First-principles data

the fcc Cu Σ5(210)[001] symmetric tilt grain boundary with substitutional Si (one silicon atom for every 0.14 nm² of grain boundary, elongated normal to it at 0 K with transverse dimensions constrained, 30-site bicrystal of least width 3.6 Å, boundaries separated by 12 Å, strain based on the clean bicrystal's length, positive values tensile) was studied in DFT-PBEsol, where its tensile stress at 16.5% strain equals 19.1 GPa.